TaAg5 (space group C2/m) by r²SCAN+rVV10 => atomic volume 16.9 Å3/atom
C6H8N2O3 (space group C2/c), at 6 GPa by r²SCAN+rVV10 => average electron effective mass 2.44 m_0
Co20FeMnNi2 (space group Amm2) by DFT (r2SCAN) => N(E) within ~0.4 eV of EF 0.763 states/eV per atom, spin polarisation near the Fermi level -66.66 %, largest on-site spin moment 3.379 Bohr magnetons
C4SiTa2W (space group P3m1), +2.25% biaxial strain in the (0001) plane, other dimensions held by MS-PBEl => N(E) within ~0.2 eV of EF 0.494 states/eV per atom